DFT results

At the DFT (r2SCAN) level, GeIrNd (Pnma) shows a Fermi-level density of states g(EF) in the presence of SOC of 0.53 per eV per atom.
According to DFT (r2SCAN), Sr2Ag4Sn3Ge (P-4m2) has a Fermi-level density of states g(EF) in the presence of SOC of 0.40 per eV per atom.
According to DFT (r2SCAN), Au8BaBi3 (P3m1) has a Fermi-level density of states g(EF) in the presence of SOC of 0.30 per eV per atom.
At the DFT (r2SCAN) level, Rh3In3Sn (R-3m) shows a Fermi-level density of states g(EF) in the presence of SOC of 0.44 per eV per atom.
At the DFT (r2SCAN) level, GaPt6Y2 (C2/m) shows a Fermi-level density of states g(EF) in the presence of SOC of 0.47 per eV per atom.
At the DFT (r2SCAN) level, Mg5NiPt6 (Immm) shows a Fermi-level density of states g(EF) in the presence of SOC of 0.34 per eV per atom and a cohesive energy including spin-orbit coupling of 4.40 eV/atom.
According to DFT (r2SCAN), Ca8Pd2Sb (C2/m) has a Fermi-level density of states g(EF) in the presence of SOC of 0.55 per eV per atom.
According to DFT (r2SCAN), CuSbV (I4/mmm) has a Fermi-level density of states g(EF) in the presence of SOC of 0.51 per eV per atom.
At the DFT (r2SCAN) level, AuTi2Zn2 (P4/mbm) shows a Fermi-level density of states g(EF) in the presence of SOC of 0.62 per eV per atom.
At the r²SCAN+rVV10 level, Pu3S8SnTl3 (R-3m) shows a Fermi-level density of states g(EF) in the presence of SOC of 0.54 per eV per atom.
According to DFT (r2SCAN), AsLa2Pt8 (Amm2) has a Fermi-level density of states g(EF) in the presence of SOC of 0.42 per eV per atom.
At the DFT (r2SCAN) level, Ca2IrO4 (P-62m) shows a Fermi-level density of states g(EF) in the presence of SOC of 0.27 per eV per atom and a cohesive energy including spin-orbit coupling of 5.39 eV/atom.
According to DFT (r2SCAN), GaHf2Zn (P4/mmm) has a Fermi-level density of states g(EF) in the presence of SOC of 0.63 per eV per atom.
According to DFT (r2SCAN), HfPd2Y (P4/mmm) has a Fermi-level density of states g(EF) in the presence of SOC of 0.82 per eV per atom.
At the DFT (r2SCAN) level, AuLa8Pd5 (I-4) shows a Fermi-level density of states g(EF) in the presence of SOC of 1.02 per eV per atom.
At the r²SCAN+rVV10 level, SbSn (I4mm) shows a Fermi-level density of states g(EF) in the presence of SOC of 0.31 per eV per atom.
At the DFT (r2SCAN) level, InPtSr (Pnma) shows a Fermi-level density of states g(EF) in the presence of SOC of 0.49 per eV per atom.
At the DFT (r2SCAN) level, GaSb2Ti6 (P-62m) shows a Fermi-level density of states g(EF) in the presence of SOC of 0.47 per eV per atom.
At the DFT (r2SCAN) level, S2SbTi (C2/c) shows a Fermi-level density of states g(EF) in the presence of SOC of 0.49 per eV per atom.
According to r²SCAN+rVV10, CuInZrTe3 (P21/m) has a Fermi-level density of states g(EF) in the presence of SOC of 0.03 per eV per atom.
According to DFT (r2SCAN), Ca2IrGa12 (P4/mmm) has a Fermi-level density of states g(EF) in the presence of SOC of 0.29 per eV per atom.
According to DFT (r2SCAN), MoNb2W8 (C2/m) has a Fermi-level density of states g(EF) in the presence of SOC of 0.37 per eV per atom.
At the DFT (r2SCAN) level, AuIn2Mg (Cmcm) shows a Fermi-level density of states g(EF) in the presence of SOC of 0.33 per eV per atom.
According to DFT (r2SCAN), Ge4PtSr2Zn3 (P-4m2) has a Fermi-level density of states g(EF) in the presence of SOC of 0.30 per eV per atom.